compound; space group; functional; G-modulus [GPa]; modulus of elasticity [GPa]
La₁₇Cu₆CmO₃₆; C2/m; r²SCAN+U; 53; 141